Formula, Symmetry, System, experimental value, Method, Remark, Result
La4Rh3, I-43d, Pd as a dilute alloying solute, -, r2SCAN, it replaces Rh, ΔH_sol at saturation -0.02 eV; solute-induced volume change 4.1 Å³ per solute atom
V2O3(SeO4)2, C2/c, self-localized hole, -, r2SCAN, -, stabilisation energy of the self-trapped state 0.67 eV; level position above the VBM 1.78 eV; lattice deformation energy 1.11 eV; hopping barrier 0.43 eV
CdZn2Te3, Cc, "Te_{Zn} center, 4a site (0.0, 0.42, 0.0), most favorable growth conditions for the defect", -, r2SCAN+rVV10 with HSE06 band edges, -, energy of formation for net charge +2 with the electron chemical potential at the VBM 1.16 eV; energy of formation for net charge +1 with the electron chemical potential at the VBM 1.33 eV; energy of formation for net charge 0 with the electron chemical potential at the VBM 1.92 eV; energy of formation for net charge -1 with the electron chemical potential at the VBM 3.24 eV; energy of formation for net charge -2 with the electron chemical potential at the VBM 4.81 eV
CuMnFeS4, P4_122, "(110) slab, top layer Cu, then Mn2Fe2S8", -, r2SCAN, -, local magnetic moment of the topmost Fe atoms 3.09 Bohr magnetons; local magnetic moment of the topmost Mn atoms 3.52 Bohr magnetons
Sc3InS6, R3, Sn_{In} center, -, r2SCAN with HSE06 band edges, -, number of unpaired electrons per defect of charge +1 0.00; number of unpaired electrons per defect of charge 0 1; number of unpaired electrons per defect of charge -1 0.00
MgInGaTe4, I-4, "(110) slab, top layer half a layer of MgGa, then Te, from the bulk band edges", -, r2SCAN+rVV10, -, ionization potential (IP) 5.65 eV
beta-silicon nitride, -, P_{Si}–V_{N} pair, -, HSE06, P_Si–v_N can rearrange into a lower defect, total magnetisation (charge state +2) 0 Bohr magnetons; total magnetisation (charge state 0) 0 Bohr magnetons; total magnetisation (charge state -3) 1 Bohr magnetons
Ca4Ta2O9, P2_1/c, "Tm_{Ca} center, Wyckoff 2d, x = 0.5, y = 0, z = 0.5", -, r2SCAN with HSE06 band edges, further charges may be stable; 4f levels left out, charge-state transition level (+1/0) referenced to the VBM 5.05 eV; donor ionization energy (+1/0) 0.53 eV
beta-tantalum oxynitride, P2_1/c, Ti_{Ta} center, -, HSE06, -, charge-state transition level (+3/+2) referenced to the VBM 0.70 eV; charge-state transition level (+3/+2) under the CBM 2.45 eV
PbTi3O7, P2_1/m, Tl_{Pb} center, -, r2SCAN with HSE06 band edges, -, charge-state transition level (+1/-1) referenced to the VBM 1.32 eV; charge-state transition level (+1/-1) under the CBM 1.99 eV
AlGeI, Cmcm, -, -, HSE06, -, calculated monolayer bandgap E_g 1.08 eV
CoPt4, I4/mmm, "(105) slab, top layer CoPt4, then CoPt4", -, r2SCAN, -, change in distance of the outermost Co atoms from the slab midplane on relaxation -0.12 angstrom
hexagonal close-packed zirconium, -, Ru as a dilute alloying solute, -, r2SCAN, it replaces Zr, heat of solution ΔH_sol from the pure element 0.57 eV; ΔH_sol at saturation 2.01 eV; solute-induced volume change -14.5 Å³ per solute atom; strongest impurity–vacancy binding energy (vacancy on a neighbouring site) 0.66 eV
monoclinic HfO2, P21/c, Sn on Hf's site next to Sn on Hf's site, -, PBE0, some electrons of Sn_Hf–Sn_Hf(-4) may be the host's own; the host may rearrange around Sn_Hf–Sn_Hf(-4), charge-state transition level (-2/-4) referenced to the VBM 5.30 eV
monoclinic gallia, -, C_{O}–Zr_{Ga} pair, -, r2SCAN, -, "binding energy ((C_{O}–Zr_{Ga})^{•} formed from C_{O}^{×} + Zr_{Ga}^{•}, energy cost of separating the pair) -0.39 eV; binding energy ((C_{O}–Zr_{Ga})′ formed from C_{O}′′ + Zr_{Ga}^{•}, energy cost of separating the pair) 0.72 eV"
Ga2S3 (gallium sesquisulfide), Imm2, "neutral V_{S} center, under S-rich growth conditions, 2a site at x = 0, y = 0, z = 0.24", -, r2SCAN, -, E_f 1.63 eV
double perovskite barium magnesium tungstate, -, Co_{Mg} center, -, r2SCAN with HSE06 band edges, further charges may be stable, charge-state transition level (+3/+2) referenced to the VBM 1.15 eV; charge-state transition level (+3/+2) under the CBM 3.17 eV; charge-state transition level (+2/+1) referenced to the VBM 1.28 eV; charge-state transition level (+2/+1) under the CBM 3.04 eV; charge-state transition level (+1/0) referenced to the VBM 1.82 eV; donor ionization energy (+1/0) 2.50 eV
diamond cubic Si, Fd-3m, N on Si's site next to a vacancy of Si, -, HSE06, -, charge-state transition level (+1/0) referenced to the VBM 0.19 eV; donor ionization energy (+1/0) 0.95 eV; acceptor ionization energy (0/-1) 0.79 eV; charge-state transition level (0/-1) under the CBM 0.36 eV
Co3GaGe2, P6/mmm, "(0001) slab, top layer half a layer of Ge, then Co3Ga", -, r2SCAN, -, E_vac − E_F 4.88 eV
ordered NiGe0.5Si0.5, Pmn2_1, "neutral V_{Ge} center, Ge-rich", -, r2SCAN, -, E_f 1.49 eV
Ag2PbO2 (silver plumbite), C2/c, "(31-2) slab, top layer half a layer of Ag, then O, from the bulk band edges", -, r2SCAN, -, ionization potential (IP) 5.15 eV
Ba4ZrO6, R-3c, "(10-11) slab, top layer O, then Ba, from the bulk band edges", -, r2SCAN, -, electron affinity -0.22 eV
GdAlO3 perovskite, Pnma, -, "formation enthalpy = -1785 kJ/mol (perovskite, 298 K)", r2SCAN, -, E_f -3.58 eV per atom
sillenite-type Bi12GeO20, -, V_{Ge} center, -, r2SCAN with HSE06 band edges, -, number of unpaired electrons per defect of charge +3 1; number of unpaired electrons per defect of charge +2 0.00; number of unpaired electrons per defect of charge +1 1; number of unpaired electrons per defect of charge -4 0.00